DFT results

* cubic Y2O3, complex formed by hydrogen at an interstitial site and an aluminum dopant on an yttrium site (H(i)–Al(Y)), charge +2, spin 1/2, on the Y site with 6 O at a mean 2.28 Å, about C1 symmetry, nucleus: Y with 6 O at 2.19 to 2.41 Å, 2.32 Å from the atom with the most spin: DFT-HSE06 (remark: the isotropic part lacks core polarization) smallest-magnitude principal value of the ⁸⁹Y hyperfine tensor 5.00 MHz, ⁸⁹Y principal hyperfine coupling constant (intermediate in magnitude) 5.42 MHz, ⁸⁹Y HFC principal value (largest in magnitude) 5.87 MHz